Computed values

Within BEEF-vdW on rev-vdW-DF2 geometries, an ordered monolayer of the carboxylic acid C13H23F3O2 (R-COOH → RCOO* + ½ H2, R = 12,12,12-trifluorododecyl) on clean Pt(111) (Γ = 5 molecules nm⁻², 1/cell) (remark: this kind of calculation missed its lab check; such changes were mostly too negative) is found to have a coating-induced work function change of -0.12 eV. Within optB88-vdW on rev-vdW-DF2 geometries, an ordered monolayer of the thiol C11H25NS (R-SH → RS* + ½ H2, R = 11-aminoundecyl) on clean Rh(111) (Γ = 5.36 molecules nm⁻², 1/cell) (remark: this kind of calculation missed its lab check; such changes were mostly too negative; noisy by about 0.05 eV) is found to have a coating-induced work function change of -2.19 eV. An ordered monolayer of the carboxylic acid C13H23F3O2 (R-COOH → RCOO* + ½ H2, R = 12,12,12-trifluorododecyl) on clean Ni(111) (Γ = 3.21 molecules nm⁻², 1/cell) was studied in optB88-vdW on rev-vdW-DF2 geometries (remark: this kind of calculation missed its lab check; such changes were mostly too negative; noisy by about 0.05 eV), where its coating-induced work function change equals -0.43 eV. Within r2SCAN+rVV10 on rev-vdW-DF2 geometries, an ordered monolayer of the carboxylic acid C13H26O2 (R-COOH → RCOO* + ½ H2, R = dodecyl) on clean Al(111) (Γ = 4.15 molecules nm⁻², 2/cell) (remark: this kind of calculation missed its lab check; such changes were mostly too negative; a thicker slab binds a little more weakly) is found to have a coating-induced work function change of -1.72 eV. An ordered monolayer of the thiol C7H8S (R-SH → RS* + H*, R = benzyl, H* on a surface anion) on bare rutile TiO2(110) (2.61 molecules per nm², 1 per cell) was studied in BEEF-vdW on rev-vdW-DF2 geometries (remark: this kind of calculation missed its lab check; sensitive to the slab's thickness; such changes were mostly too negative), where its vacuum level shift ΔE$_{vac}$ on coating, excluding band bending equals -0.51 eV. Within rev-vdW-DF2, an ordered monolayer of the thiol C12H23F3S (R-SH → RS* + H*, R = 12,12,12-trifluorododecyl, H* on a surface anion) on uncovered (110) surface of SnO$_2$ with the rutile structure (Γ = 2.33 molecules nm⁻², 1/cell) (remark: this kind of calculation missed its lab check; sensitive to the slab's thickness; such changes were mostly too negative) is found to have a vacuum level shift ΔE$_{vac}$ on coating, excluding band bending of -0.91 eV. Within rev-vdW-DF2, an ordered monolayer of C6H6O (R-OH → RO* + ½ H2, R = phenyl) on clean W(110) (Γ = 4.04 molecules nm⁻², 2/cell) (remark: this kind of calculation missed its lab check; such changes were mostly too negative; a ring has leant over, and binds through its carbons) is found to have a coating-induced work function change of -1.22 eV. Within BEEF-vdW on rev-vdW-DF2 geometries, an ordered monolayer of the aminosilane C10H17NSi (O-H* + R-SiMe2(NMe2) → O-SiMe2R* + HNMe2, R = phenyl) on hydroxylated α-Al2O3(1-102), with 4.1 terminal OH and 4.1 bridging OH per nm² (2.05 molecules per nm², 1 per cell) (remark: this kind of calculation missed its lab check; such changes were mostly too negative) is found to have a vacuum level shift ΔE$_{vac}$ on coating, excluding band bending of 0.04 eV.